Q: What does r2SCAN meta-GGA give for Ta (space group Im3̄m) (constant hydrostatic P = 4 GPa, tension ∥ [100], other σ_ij relaxed, σ and ε referenced to the state under P alone)?
A: The d(Ta–Ta) (most elongated Ta–Ta bond, tensile strain ε = 20%) is 3.938 Å.